Within r2SCAN, BaTiFeAs₂ (P3m1) is found to have a density of 5.48 g/cm³, an energy above competing phases of 136 meV/atom, a cohesive energy of 4.25 eV/atom and a states at Fermi level of 0.41 per eV per atom.
RuV₂O₆ (P4₂/mnm) (transition: Curie) was studied in r²SCAN+U fit to orders, where its magnon bandwidth by the fit to orders equals 135 meV and its spin-wave stiffness by the fit to orders equals 66 meV Å².